Computed values

Formula, System, Theory, Remark, ¹⁷O quadrupolar coupling constant C_Q [MHz]
amorphous InGaZnO4 (cooled at 270 K/ps), "O atom (bonded to 1 In and 3 Zn; 2.71 Å from the defect) at an O vacancy holding one H (charge -1; as H on metal; the missing O was bonded to 1 In, 1 Ga and 2 Zn; nearest metals Zn at 1.8 Å, In at 2.0 Å, Ga at 2.2 Å, Zn at 2.3 Å and In at 3.4 Å)", HSE06 on r²SCAN geometries, "such values missed their lab check; a learned potential made the glass; it may ionize in a larger cell; metals trap two of the electrons, and in HSE06 such forms are almost never as stable as charge +1; includes a lasting rearrangement of the glass", 1.88